Computed values

hcp copper (space group P6$_{3}$/mmc, hexagonal) was studied in DFT-PBEsol (remark: without LO-TO splitting), where its highest zone-center phonon equals 260 cm-1.